First-principles data

formula & case & method & remark & length of the shortest oxygen–yttrium bond [Å] & maximum bond distance r$_{max}$(O–Y) [Å] & O–Hf(ads) bond length [Å] \\
\hline
pristine bixbyite-type Y$_2$O$_3$(111) & surface O atom (bonded to 3 Y, and to Hf of the adsorbate; 0.3 Å below the adsorbate-free surface's top heavy atom; one of 3 alike) beside reacted HfCl4 (split into Cl3Hf (on O and Y) and Cl (on Y)), at a coverage of 0.52/nm² & r2SCAN+rVV10 & other products may be lower & 2.29 & 2.55 & 2.05 \\